DFT results

Within r2SCAN0, CdGaSbSe in R3m is found to have a calculated band gap of 1.72 eV.
Within DFT-LDA, germanium monoxide in Imm2 (at p = 4 GPa) is found to have a calculated band gap of 1.43 eV.
Within HSE06 hybrid DFT, ordered AgZn0.5Cd0.5 in I-4m2 (lattice parameters set to Ag2ZnIn values) is found to have a calculated band gap of 0.00 eV.
Within r2SCAN meta-GGA, GeS8V3 in Immm is found to have a calculated band gap of 0.00 eV.
Within r2SCAN meta-GGA, Cd2Mg3S2Te3 in R3m (under biaxial strain of +2% in the (0001) plane, other dimensions fixed) is found to have a calculated band gap of 1.11 eV.
Within HSE06 hybrid DFT, Mg2LaCu in F-43m is found to have a calculated band gap of 0.00 eV.
Within r2SCAN meta-GGA, PdPtTa2 in Cmmm ((001) plane strained biaxially by +0.5%) is found to have a calculated band gap of 0.00 eV.
Within HSEsol, Ge2NP3 in P21 is found to have a calculated band gap of 0.00 eV.
Within HSE06 hybrid DFT, Ag2CdSiSSe3 in Cm (+1% biaxial strain in the (001) plane) is found to have a calculated band gap of 1.43 eV.
Within HSE12, ordered In0.25Al0.75N in Amm2 ((001) plane strained biaxially by +1.5%) is found to have a calculated band gap of 3.54 eV.
Within optB88-vdW, Ag3Mg2Sr in P6/mmm is found to have a calculated band gap of 0.00 eV.
Within HSE06 hybrid DFT, Mg3Pt4Sb4Y in P-43m is found to have a calculated band gap of 0.00 eV.
Within SCAN, Li2STe3Tl2 in C2 ((001) plane strained biaxially by -0.5%) is found to have a calculated band gap of 0.86 eV.
PbSrTe2 in R-3m was studied in B3LYP, where its calculated band gap equals 2.59 eV.
Within N12-SX, As2Au3KNa2 in R-3m is found to have a calculated band gap of 0.56 eV.
Within SCAN+rVV10, vanadium aluminum carbide MAX phase in P63/mmc (+4.5% uniaxial deformation along [1-100], cell otherwise fixed) is found to have a calculated band gap of 0.00 eV. Measurements on unstrained V2AlC (MAX phase, P63/mmc) find a band gap of 0 eV (a metal, no gap).